DFT results

Compound & Symmetry & Functional & Number of 5p electrons per indium atom in filled states & Centroid of the occupied In 5p PDOS (EF = 0) [eV] \\
\hline
Nb12ZnIn3 intermetallic & #47 & DFT (r2SCAN) & 2.3 & -2.65 \\